Computed values

Within GGA-PBEsol, Cu on the B site in zinc-blende BP (charge state -2) (remark: from a small supercell, whose images affect the defect strongly) is found to have a Cu self-force constant (same in all directions) of 16.1 eV/Å².